First-principles data

Within HISS, the (11-20) surface of NaYSSe [R3m] (4.0 Å film) is found to have an EA of 2.3 eV. The (010) surface of IrCo5 [Cm] (film thickness 6.4 Å) was studied in DFT-PBEsol, where its γ_surf equals 3.0 J/m².